Simulation summary

| Compound | Symmetry | Functional | Volume [Å³ per atom] |
|---|---|---|---|
| MgHfCl₆ (magnesium hafnium chloride) | No. 163 | r2SCAN+U+rVV10 | 25.1 |
| intermetallic SrHg₂In₂ | No. 139 | DFT-r2SCAN | 27.3 |